First-principles data

SCAN+rVV10 gives tetragonal NbCaNO2 (space group P4mm, No. 99) a directional harmonic mean hole mass ⟨1/mh*⟩⁻¹ of 0.662 m_0.